DFT results

- gas-phase reaction ZnCl2(PMe3) → ZnCl2 + PMe3: r2SCAN-D4//PBE0-D3(BJ) (remark: not checked against measurements) bond dissociation enthalpy at 298 K 105.7 kJ/mol